Simulation summary

Al(N(CH<sub>3</sub>)<sub>2</sub>)2(Me-amd)* → Al(N(CH<sub>3</sub>)<sub>2</sub>)2* + Me-amd* on the Al/Ru-terminated RuAl(110) surface, Me-amd: N,N'-dimethylacetamidinate by RPBE//rev-vdW-DF2 (remark: this method puts whole depositions too far uphill) => Δ<sub>r</sub>E for separately adsorbed species -0.44 eV
reaction CH3OH* → CH3* + OH* on Ru(10-15) precovered with 1.2 dmbd per nm², 1.69 nm² cell, dmbd: 2,3-dimethylbutadiene by RPBE//rev-vdW-DF2 (remark: not checked against measurements) => Δ<sub>r</sub>E for separately adsorbed species -1.38 eV